Computed values

ScCuSn [P6_3mc]
functional: r2SCAN
formation enthalpy: -0.60 eV per atom

Ba4La2AlInO2 [I4/mmm]
functional: MACE-MPA-0 (machine-learned potential)
formation enthalpy: -1.19 eV per atom

Ca2NH [R-3m]
functional: r2SCAN
formation enthalpy: -0.95 eV per atom

MgPbSn2Te4 [P2/m]
functional: r2SCAN
formation enthalpy: -0.47 eV per atom

Rh2PtCuAl4 [R-3m]
functional: OFR2
formation enthalpy: -0.82 eV per atom

InGa3Ge4O14 [R-3m]
functional: rev-vdW-DF2
remark: doubtful: it includes the strain energy of another functional's geometry
formation enthalpy: -1.69 eV per atom

InVSe2 [P-6m2]
functional: PBEsol
formation enthalpy: -0.62 eV per atom

NaZrS2 [R-3m]
functional: PBEsol
formation enthalpy: -1.58 eV per atom

ZrCo2P2 [I4/mmm]
functional: SOGGA
formation enthalpy: -1.10 eV per atom

chalcopyrite ZnSiN2
functional: LDA
remark: doubtful: it includes the strain energy of another functional's geometry
formation enthalpy: -1.12 eV per atom

TaRhNi2 [I4/mmm]
functional: rMS-RPBEl
formation enthalpy: -0.41 eV per atom

Cu3CdZn2S6 [P3m1]
functional: MACE-MPA-0 (machine-learned potential)
formation enthalpy: -0.43 eV per atom